First-principles data

1. F on the Se sublattice in 2D Janus MoSSe (2H, free-standing monolayer): HSE06 hybrid DFT (remark: such sites, shapes and spins missed their lab check) shortest F–Mo bond length, charge state -1 2.07 Å, Bader charge of the F atom in charge state -1 -0.77 e